1. monoclinic TiHf₂PtSe₈ [No. 10]: r²SCAN+D3(BJ) (remark: doubtful: the cell and its end members may not have kept one structure) energy of mixing from TiPt3Se8 and TiHf3Se8 in the P2/m structure 32.65 meV/atom